Calculated properties

At the rMS-RPBEl level, a (0001)-oriented surface of nickel tin antimonide NiSnSb (R-3m) (7.0 Å thick film) shows a density of states within about 0.2 eV of the Fermi energy of 0.620 states/eV per atom. According to DFT-PBEsol, the Nb-W compound Nb4W3 (R-3m) has a density of states within about 0.2 eV of the Fermi energy of 0.749 states/eV per atom, a Voigt–Reuss–Hill shear modulus of 68.43 GPa, a VRH-averaged elastic modulus E of 187.6 GPa, an elastic stiffness constant C11 of 329.0 GPa, an elastic stiffness constant C12 of 189.9 GPa and an elastic stiffness constant C13 of 205.1 GPa. According to EV93, a (100)-oriented C3 Si2 W1 surface (Imm2) (7.6 Å thick film) has a density of states within about 0.2 eV of the Fermi energy of 0.262 states/eV per atom. At the vdW-DF2 level, a (100)-oriented surface of La-Au-In compound LaAu2In2 (I4/mmm) (4.4 Å thick film) shows a density of states within about 0.2 eV of the Fermi energy of 1.194 states/eV per atom. According to DFT-r2SCAN, a (110)-oriented surface of Fe-Al compound Fe3Al5 (P4/mmm) (6.2 Å thick film) (remark: doubtful) has a density of states within about 0.2 eV of the Fermi energy of 0.405 states/eV per atom, a spin polarization ratio near the Fermi energy of -31.58 % and a highest spin moment of any atom of 2.591 μ_B. According to MS1, a (110)-oriented surface of Mg-Rh-Au compound Mg2RhAu (Fm-3m) (8.9 Å thick film) has a density of states within about 0.2 eV of the Fermi energy of 0.424 states/eV per atom. At the DFT-r2SCAN level, the (110) surface of Ag8P (I4/mmm) (12.1 Å film) shows a density of states within about 0.2 eV of the Fermi energy of 0.296 states/eV per atom. According to SG4, a (110)-oriented surface of titanium gallium oxide Ti3GaO (Cmcm) (11.8 Å thick film) has a density of states within about 0.2 eV of the Fermi energy of 0.900 states/eV per atom. According to DFT-r2SCAN, a (110)-oriented surface of Mn-Pt-Al compound MnPt2Al (P4/mmm) (12.1 Å thick film) (remark: not the ground state) has a density of states within about 0.2 eV of the Fermi energy of 0.358 states/eV per atom, a spin polarization ratio near the Fermi energy of -7.96 % and a highest spin moment of any atom of 4.482 μ_B. According to DFT-r2SCAN, a (11-20) slab of tantalum tungsten carbide TaWC2 (~7 Å thick, outermost Ta replaced by Mo) has a density of states within about 0.2 eV of the Fermi energy of 0.544 states/eV per atom. At the WC level, a (100)-oriented surface of plutonium copper silicide PuCu2Si2 (I4/mmm) (7.9 Å thick film) (remark: not the ground state) shows a density of states within about 0.2 eV of the Fermi energy of 1.756 states/eV per atom, a spin polarization ratio near the Fermi energy of 81.82 % and a highest spin moment of any atom of 5.136 μ_B. At the DFT-r2SCAN level, a (101)-oriented Au2 Si1 Te4 surface (I-42m) (10.4 Å thick film) shows a density of states within about 0.2 eV of the Fermi energy of 0.635 states/eV per atom.